DFT results

| formula | symmetry | theory | theoretical least direct gap [eV] | theoretical band gap with spin-orbit coupling [eV] |
|---|---|---|---|---|
| ordered Mg₀.₈Cd₀.₂Te | P3m1 | HSE06 | 2.49 | 2.20 |